Computed values

Formula  Symmetry  Functional  Maximum distance from Cs to its first-shell neighbors [angstrom]
CsCu2Br3  Cmcm  PBE  3.839